Crystal  Symmetry  Method  Result
ZnVZr2  P4/mmm  r²SCAN  Zr 4d contribution to N(EF) in states per eV per Zr atom 0.40; V 3d contribution to N(EF) in states per eV per V atom 0.33; Zn 3d contribution to N(EF) in states per eV per Zn atom 0.006
Pd3YS4  Pm-3n  r²SCAN  Y 4d contribution to N(EF) in states per eV per Y atom 0.025; Pd 4d contribution to N(EF) in states per eV per Pd atom 0.51; S 3p contribution to N(EF) in states per eV per S atom 0.31
In2Ni9Ho  P4/mbm  r²SCAN  Ho 5d contribution to N(EF) in states per eV per Ho atom 0.30; Ni 3d contribution to N(EF) in states per eV per Ni atom 0.82; In 5s contribution to N(EF) in states per eV per In atom 0.060; In 5p contribution to N(EF) in states per eV per In atom 0.24
RhCu2  Cm  r²SCAN  Rh 4d contribution to N(EF) in states per eV per Rh atom 0.98; Cu 3d contribution to N(EF) in states per eV per Cu atom 0.17
Sr3Cu9Ga2  Immm  r²SCAN  Sr 4d contribution to N(EF) in states per eV per Sr atom 0.42; Cu 3d contribution to N(EF) in states per eV per Cu atom 0.098; Ga 4s contribution to N(EF) in states per eV per Ga atom 0.046; Ga 4p contribution to N(EF) in states per eV per Ga atom 0.74
Rh5Ir4Zn  P4/mmm  r²SCAN  Rh 4d contribution to N(EF) in states per eV per Rh atom 1.05; Ir 5d contribution to N(EF) in states per eV per Ir atom 1.14; Zn 3d contribution to N(EF) in states per eV per Zn atom 0.024
BaAlF6  R-3m  r²SCAN  Ba 5d contribution to N(EF) in states per eV per Ba atom 0.012; Al 3p contribution to N(EF) in states per eV per Al atom 0.004; F 2p contribution to N(EF) in states per eV per F atom 0.60
Sc4AgAl3  P4/mmm  r²SCAN  Sc 3d contribution to N(EF) in states per eV per Sc atom 1.01; Ag 4d contribution to N(EF) in states per eV per Ag atom 0.18; Al 3p contribution to N(EF) in states per eV per Al atom 0.23
PtZr3N  Cmcm  r²SCAN  Zr 4d contribution to N(EF) in states per eV per Zr atom 0.61; Pt 5d contribution to N(EF) in states per eV per Pt atom 0.24; N 2p contribution to N(EF) in states per eV per N atom 0.061
Al16Ir7Nb6  Fm-3m  r²SCAN  Nb 4d contribution to N(EF) in states per eV per Nb atom 0.88; Ir 5d contribution to N(EF) in states per eV per Ir atom 0.29; Al 3p contribution to N(EF) in states per eV per Al atom 0.19
InPt2Ca5  I4/mcm  r²SCAN  Ca 3d contribution to N(EF) in states per eV per Ca atom 0.19; Pt 5d contribution to N(EF) in states per eV per Pt atom 0.050; In 5s contribution to N(EF) in states per eV per In atom 0.025; In 5p contribution to N(EF) in states per eV per In atom 0.50
Ru2NbY2  Immm  r²SCAN  Y 4d contribution to N(EF) in states per eV per Y atom 0.58; Nb 4d contribution to N(EF) in states per eV per Nb atom 1.00; Ru 4d contribution to N(EF) in states per eV per Ru atom 0.53